DFT results

With optB88-vdW//rev-vdW-DF2, we obtain for the reaction Ir(EtCp)(chd)* + H* → Ir(chd)* + EtCpH* on Ir(211) (EtCpH: 1-ethylcyclopentadiene, chd: 1,3-cyclohexadiene) (remark: this method puts whole depositions too far uphill; an adsorbate's ring lies on the surface, and has nearly left its metal) a reaction energy (each species adsorbed separately) of -1.17 eV.